DFT results

Compound & Symmetry & System & expt. & Functional & Remark & Result \\
\hline
La$_{3}$CoInS$_{7}$ & P6$_{3}$ & no spin & - & HSE06 hybrid DFT & doubtful: the gap is so narrow that the bands may be crossed or inverted & calculated direct band gap 0.387 eV \\
Se & C222$_{1}$ & -2% uniaxial strain along [010] & unstrained Se (trigonal, P3121): hole mass 1.4 m_e (density-of-states) & rev-vdW-DF2 & - & hole effective mass (harmonic mean over directions) 0.754 m_e; elastic strain energy 0.211 meV/atom; σ (uniaxial, tension positive) -0.112 GPa \\
NbMo$_{3}$Co$_{3}$ & P$\bar{6}$m2 & -2.25% uniaxial strain along [11-20] & - & r2SCAN meta-GGA & - & volume 13 Å^3/atom \\
V$_{2}$CTe & P6$_{3}$/mmc & - & - & r²SCAN+SOC & doubtful: it includes the strain energy of another functional's geometry & E$_{form}$ -0.3 eV per atom \\
W$_{2}$MoSe$_{4}$Te$_{2}$ & P3m1 & +0.75% biaxial strain in the (0001) plane & - & rev-vdW-DF2 & - & volume 23 Å^3/atom \\
ordered SnS$_{0.4}$Se$_{0.2}$Te$_{0.4}$ & I4mm & - & - & DFT (PBEsol) & - & E$_{form}$ -0.3 eV per atom \\
ordered Hf$_{1.5}$Ti$_{0.5}$Fe & Amm2 & - & - & PET-OMat-S (machine-learned potential) & - & volume 17 Å^3/atom \\
ordered H$_{3}$In$_{0.5}$Ga$_{0.5}$NF$_{3}$ & Cm & - & - & DFT (PBEsol) & - & electron effective mass 0.55 m_e \\